(101) surface of α-cristobalite SiO2 with 4.9 Q³ silanols per nm², reaction O-SiH2(NHtBu)* + OH → O-SiH(NHtBu)* + H2O (hydrogen abstraction by a radical; following O-H* + SiH2(NHtBu)2 → O-SiH2(NHtBu)* + tBuNH2; the grafted Si is bonded to one O of the surface), 1.63 nm² supercell by HSE06-D3(BJ)//r²SCAN+rVV10 with a CCSD(T) cluster correction (remark: not checked against measurements; no saddle was found) → maximum rise in energy from any state to a later one on the full reaction and desorption profile 0.11 eV